Calculated properties

Na5CuN2 in I4/mmm, at 2 GPa
functional: vdW-DF3-opt1
density of states N(E) averaged over approximately E_F ± 0.2 eV: 0.380 states/eV per atom

Al8Cu in No. 139, biaxially strained by -1% in the (001) plane
functional: GGA-PBEsol
density of states N(E) averaged over approximately E_F ± 0.2 eV: 0.323 states/eV per atom
E(ε) − E(0): 2.253 meV atom⁻¹
mean biaxial stress (tension positive): -2.195 GPa

AuCaSb in No. 186, +2.4% biaxial strain parallel to (10-10), zero out-of-plane strain
functional: rVV10
density of states N(E) averaged over approximately E_F ± 0.2 eV: 0.072 states/eV per atom

Co7Mn in No. 225, external pressure of 9 GPa
functional: LDA+SOC
density of states N(E) averaged over approximately E_F ± 0.2 eV: 1.954 states/eV per atom
largest single-site spin moment (m_max): 1.381 μB
maximum on-site orbital magnetic moment (absolute value): 0.059 μB

BiPd6Zr in No. 123
functional: GGA-PBEsol
density of states N(E) averaged over approximately E_F ± 0.2 eV: 0.415 states/eV per atom

W2Zr2N3 in No. 12
functional: r²SCAN+SOC
density of states N(E) averaged over approximately E_F ± 0.2 eV: 0.245 states/eV per atom

Au6PtMg in No. 139
functional: GGA-PBEsol
density of states N(E) averaged over approximately E_F ± 0.2 eV: 0.312 states/eV per atom
modulus of rigidity (Hill average): 29.30 GPa
E_VRH: 82.99 GPa
stiffness matrix element C11: 194.6 GPa
stiffness matrix element C12: 147.9 GPa
stiffness matrix element C13: 154.0 GPa

TaW2S2Se4 in P3m1, at 1 GPa
functional: HSE06+D3(BJ)
density of states N(E) averaged over approximately E_F ± 0.2 eV: 0.226 states/eV per atom

Pd2Rh2SbAs in No. 99, ε_[110] = -1%, uniaxial
functional: GGA-PBEsol
density of states N(E) averaged over approximately E_F ± 0.2 eV: 0.154 states/eV per atom
E(ε) − E(0): 0.987 meV atom⁻¹
longitudinal stress in uniaxial tension (+) or compression (−): -1.982 GPa

Cr4GeC2As in No. 187
functional: AM05
density of states N(E) averaged over approximately E_F ± 0.2 eV: 1.014 states/eV per atom
spin polarisation in the vicinity of the Fermi level: 39.16 %
largest single-site spin moment (m_max): 1.322 μB

NiPdBa2Sb2 in No. 187, biaxially strained by -1.2% in the (0001) plane
functional: HISS
remark: doubtful: the cells may be in different spin or electronic states, so their differences needn't come from the stated change
density of states N(E) averaged over approximately E_F ± 0.2 eV: 0.350 states/eV per atom
spin polarisation in the vicinity of the Fermi level: -13.92 %
largest single-site spin moment (m_max): 0.237 μB
E(ε) − E(0): 4.047 meV atom⁻¹
mean biaxial stress (tension positive): -1.802 GPa

D022 NbPd3 in I4/mmm
functional: TPSS
density of states N(E) averaged over approximately E_F ± 0.2 eV: 0.473 states/eV per atom
avg. Fermi velocity v_F: 4.539 10⁵ m/s

Co2ZrSb2 in No. 164
functional: LDA
density of states N(E) averaged over approximately E_F ± 0.2 eV: 0.799 states/eV per atom

AlGeSb in P-3m1, on the lattice of GaGeSb
functional: HSE06
density of states N(E) averaged over approximately E_F ± 0.2 eV: 0.042 states/eV per atom

PdLi2Sr in No. 63
functional: r²SCAN
density of states N(E) averaged over approximately E_F ± 0.2 eV: 0.348 states/eV per atom
modulus of rigidity (Hill average): 13.86 GPa
E_VRH: 35.61 GPa
ν (Hill average): 0.285
polycrystalline longitudinal sound velocity: 3.549 km/s
aggregate shear-wave velocity V_S: 1.946 km/s

Cu3Au2Ca2 in No. 12
functional: BEEF-vdW
density of states N(E) averaged over approximately E_F ± 0.2 eV: 0.304 states/eV per atom